Simulation summary

crystal, system, theory, "d(Al_ads–Co_surf), shortest [angstrom]", shortest adsorbate-surface Al-Al bond length [angstrom], "d(N_ads–Al_surf), shortest [angstrom]", "d(N_ads–Co_surf), shortest [angstrom]", longest Al-N bond length in the adsorbate [angstrom], longest C-N bond length in the adsorbate [angstrom]
Al(N(CH3)2)2(Me-AMD) adsorbed on the Al/Co-terminated CoAl(110) surface, "Me-amd: N,N'-dimethylacetamidinate", rev-vdW-DF2, 2.37, 2.77, 2.07, 2.00, 2.10, 1.48